First-principles data

GaCr₂Ti₂S₈ (Imm2, No. 44), Ga_Cr⁰ center, simulation box of 26 atoms
functional: PBEsol+DMFT
max. long-lived d moment (PM state): 3.003 μB
maximum instantaneous local moment of a d shell: 3.251 μB

Sr2CuNi3Sb4 (P-4m2), neutral Ni vacancy (5-fold site), 30-atom cell, from the pure elements
functional: HSE06
remark: doubtful: it includes the strain energy of another functional's geometry
E_f: 0.6 eV

Rh₄LaGe₂ (P4₂/mnm, No. 136), (001)-oriented surface, 9.7 Å thick layer
functional: HSE06
computed bandgap: 0.0 eV

Sr2IrN2 (I4/mmm), neutral Sr vacancy, 25-atom cell, from the pure elements
functional: r²SCAN+SOC
E_f: 3.1 eV

SnHgK₂Se₄ (I4̄2m, No. 121), (001)-oriented surface, 10.4 Å thick layer
functional: HISS
computed bandgap: 0.9 eV
observed: bulk SnHgK2Se4 (tetragonal): band gap = 2.01 eV

WB (C2/c)
functional: SOGGA11
near-Fermi-level density of states (DOS, window half-width ≈ 0.4 eV): 0.373 states/eV per atom

ordered Ba₀.₅Sr₀.₅Tl₂O₂ (P2/m, No. 10)
functional: r²SCAN+D3(BJ)
cell volume per atom: 22 Å³ per atom

CoVSi (P6₃mc, No. 186), (112̄0)-oriented surface, 5.8 Å thick layer
functional: r2SCAN
near-Fermi-level density of states (DOS, window half-width ≈ 0.2 eV): 1.271 states/eV per atom